Simulation summary

Q: What does rVV10 give for a nanosheet of VTeSe4 [P-1, No. 2] (1 ML)?
A: The cleavage energy is 0.44 J/m^2.

Q: What does PET-OMAD-S (machine-learned potential) give for a neutral Pt vacancy (V_Pt) in Pt2Pd3Cu [P4/mmm, No. 123] (54-site supercell, all Δμ = 0 relative to the elemental phases)?
A: The defect formation enthalpy ΔH_f is 1.53 eV.

Task: estimate the HSEsol result for the (11-20) surface of CaLaNi4Ge2 [P-6m2] (6.1 Å film).
Answer: electron work function 3.49 eV

Task: estimate the PBEsol result for FrRbK2Br4 [P2/m, No. 10].
Answer: cell volume per atom 39.9 Å³/atom

Task: estimate the SOGGA result for the (11-20) face of YSc2S3 [P-3m1, No. 164] (film 3.7 angstroms in thickness).
Answer: electron work function 2.90 eV

Task: estimate the vdW-DF2 result for MgAuZn2 [I4/mmm, No. 139].
Answer: D(E) averaged from about 0.2 eV below to about 0.2 eV above E_F 0.223 states/eV per atom and average band velocity magnitude at E_F 10.86 10⁵ m/s

Task: estimate the LDA result for YInI6 [C2].
Answer: calculated direct gap E_g,dir 1.576 eV

Q: What does PET-MAD-S 1.6 (machine-learned potential) give for VMo4Ge3 [I4/mcm, No. 140]?
A: The softest optical mode frequency at q = 0 (negative if unstable) is 107.4 cm-1.

Task: estimate the PET-OMat-S (machine-learned potential) result for the (11-20) face of RhCu2Al3 [P-3m1, No. 164] (film 6.3 angstroms in thickness).
Answer: surface energy per unit area 1.23 J/m^2

Q: What does r2SCAN give for substitutional Al on the Ga site (Al_Ga) in Ti4GaN2 [Cmcm, No. 63] (1/6 substitution)?
A: The substitution energy is 0.61 eV.

Task: estimate the r2SCAN result for substitutional Sc on the Nb site (Sc_Nb) in Nb2Mo2C3 [C2/m, No. 12] (1/8 substitution).
Answer: D(E) averaged from about 0.4 eV below to about 0.4 eV above E_F 0.380 states/eV per atom

Task: estimate the LDA result for the (110) face of Y4ScCu5 [P4/mmm, No. 123] (film 7.2 angstroms in thickness) (remark: doubtful: it includes the strain energy of another functional's geometry).
Answer: surface energy per unit area 1.36 J/m^2

Q: What does r²SCAN+SOC give for substitutional Ge on the Sn site (Ge_Sn) in Y6NiSn2 [P-62m, No. 189] (1/6 substitution)?
A: The D(E) averaged from about 0.4 eV below to about 0.4 eV above E_F is 1.233 states/eV per atom.

Task: estimate the r2SCAN result for Ta2CN [P-6m2, No. 187].
Answer: cell volume per atom 11.1 Å³/atom

Task: estimate the LDA result for the (010) surface of Hg3STe2 [Cmc21] (7.7 Å film).
Answer: valence band maximum below the vacuum level 5.35 eV

Q: What does HSE06@PBE give for a neutral O vacancy (V_O) (site 4 of 4) in GeSiO4 [Pc, No. 7] (24-site supercell)?
A: The calculated largest spacing between adjacent energy levels near the Fermi level is 5.942 eV and the calculated HOMO-LUMO gap is 5.942 eV.

Q: What does SCAN+rVV10 give for ZrMoTiSe3Te3 [Cm, No. 8]?
A: The D(E) averaged from about 0.4 eV below to about 0.4 eV above E_F is 0.570 states/eV per atom.

Q: What does r²SCAN+SOC give for a neutral P-on-As antisite defect (P_As) in Ta5As2P3 [P-6m2, No. 187] (30-site supercell)?
A: The D(E) averaged from about 0.4 eV below to about 0.4 eV above E_F is 0.153 states/eV per atom.

Q: What does r2SCAN give for Mg3ZnCd6S2Te8 [P1, No. 1]?
A: The calculated band gap E_g is 1.34 eV.

Task: estimate the HISS result for the (110) face of MoRu2Ni2 [I4mm, No. 107] (film 7.4 angstroms in thickness).
Answer: calculated band gap E_g 0.00 eV

Task: estimate the r²SCAN+D3(BJ) result for substitutional Se on the O site (Se_O) in O1-nickel(IV) oxide (1/18 substitution).
Answer: a-axis lattice constant 2.799 Å and mean dopant-site bond length (CN = 3) 2.280 Å

Q: What does HSE06 give for YBi3Mo4N12 [C2]?
A: The strong optical absorption onset E_onset at 10 μm⁻¹ is 2.445 eV, the reflectance at 589 nm is 31.54 %, the refractive index n (λ = 589 nm) is 3.547, the optical constant k at λ = 589 nm is 0.221, the refractive index n (λ = 193 nm) is 2.275 and the optical constant k at λ = 193 nm is 2.016.

Task: estimate the HSEsol result for the (110) face of Cu2CdSiS2Te2 [Fmm2, No. 42] (film 5.8 angstroms in thickness).
Answer: calculated direct gap E_g,dir 1.758 eV

Q: What does PBEsol give for Ca10InHg5 [Cm, No. 8] (middle pair)?
A: The D(E) averaged from about 0.4 eV below to about 0.4 eV above E_F is 0.915 states/eV per atom and the energy of the pair relative to the two isolated defects is -0.011 eV.